interstitial H in amorphous In-Ga-Zn oxide (In:Ga:Zn = 10:1:1) (Fermi level at the conduction band minimum, against ½H2) was studied in HSE06 (relaxed in HSE06) (remark: a learned potential made the glass; not checked against measurements), where its standard deviation among samples of the formation energy at the energetically most favorable site, charge +1 equals 0.11 eV and its σ(E$_f$) across samples (lowest-energy site, q = -1, only the hydride for q = -1) equals 0.16 eV. interstitial H in amorphous In-Ga oxide (In:Ga = 1:5) (Fermi level at the conduction band minimum, against ½H2) was studied in DFT-r2SCAN (remark: a learned potential made the glass; not checked against measurements), where its standard deviation among samples of the formation energy at the energetically most favorable site, charge +1 equals 0.20 eV and its σ(E$_f$) across samples (lowest-energy site, q = -1, only the hydride for q = -1) equals 0.22 eV.